Calculated properties

formula & space group & case & functional & remark & energy per unit cross-sectional area to cleave into two relaxed surfaces [J m-2] \\
\hline
Al & #225 & decohesion at a (111) layer of lead atoms substituting for aluminum, Γ_Pb = 3.63 nm⁻² (1 per 4 primitive 2D cells), cell charge q = 0, cleaved between atomic planes spaced by 2.30 Å & r2SCAN & not checked against measurements & 0.644 \\
Cu & #225 & decohesion at a (111) layer of niobium atoms substituting for copper, Γ_Nb = 4.52 nm⁻² (1 per 4 primitive 2D cells), cell charge q = 0, cleaved between atomic planes spaced by 2.06 Å & PBEsol on rescaled r²SCAN geometries & not checked against measurements; may be of another magnetic state & 3.25 \\